Simulation summary

clean (111) surface of copper, surface Cu atom (bonded to 9 Cu, and to Si of the adsorbate; level with the adsorbate-free surface's top heavy atom; one of 2 alike) beside reacted Si2Cl6 (split into Cl5Si2 (on Cu) and Cl (on Cu)), 1.14 nm⁻² coverage by r²SCAN+rVV10 (remark: other products may be lower) -> shortest Cu–Cu bond 2.48 Å, upper end of the Cu–Cu bond-length range 2.55 Å, surface–adsorbate Cu–Si bond length 2.43 Å